Computed values

* an extra O atom in amorphous Ru80P20, mean over cells, most stable site half filled in equilibrium with ideal triplet O2 gas: r²SCAN (remark: not checked against measurements; a most stable site has a host atom moved to another place, and a lower one may have been missed; a learned potential made the glass) log10 of the gas pressure in bar (25 °C) -13.8, log10 of the gas pressure in bar (100 °C) -9.0, log10 of the gas pressure in bar (400 °C) -0.7
* excess sulfur atom in a-Ti$_{35}$Al$_{15}$N$_{50}$, averaged over cells, most stable site half occupied in equilibrium with ideal triplet S$_2$ gas: r²SCAN (remark: not checked against measurements; a site's energy may be too low, if the glass itself settled; a most stable site has a host atom moved to another place, and a lower one may have been missed; the glass itself settled at a site, which makes this unsure; a learned potential made the glass) log10 of the gas pressure in bar (25 °C) -83.4, log10 of the gas pressure in bar (100 °C) -64.7, log10 of the gas pressure in bar (400 °C) -31.5
* excess helium atom in a-WSi$_2$, mean over cells, most stable site half filled in equilibrium with ideal He gas: r²SCAN (remark: not checked against measurements; a most stable site has a host atom moved to another place, and a lower one may have been missed; a learned potential made the glass) log10 of the gas pressure in bar (25 °C) 26.9, log10 of the gas pressure in bar (100 °C) 22.7, log10 of the gas pressure in bar (400 °C) 15.3
* excess bromine atom in a-Ti$_{42}$Si$_8$N$_{50}$, averaged over cells, 50% occupancy of the most stable site in equilibrium with ideal Br$_2$ gas: PBEsol on rescaled r2SCAN geometries (remark: not checked against measurements; the glass itself settled at a site, which makes this unsure; a most stable site has a host atom moved to another place, and a lower one may have been missed; a cell of the glass isn't fully settled; a site's energy may be too low, if the glass itself settled; a learned potential made the glass) log10 of the gas pressure in bar (25 °C) -39.1, log10 of the gas pressure in bar (100 °C) -29.4, log10 of the gas pressure in bar (400 °C) -12.2
* excess fluorine atom in a-TaN, averaged over cells, 50% occupancy of the most stable site in equilibrium with ideal F$_2$ gas: r²SCAN (remark: not checked against measurements; a most stable site has a host atom moved to another place, and a lower one may have been missed; a learned potential made the glass) log10 of the gas pressure in bar (25 °C) -132.9, log10 of the gas pressure in bar (100 °C) -104.5, log10 of the gas pressure in bar (400 °C) -54.3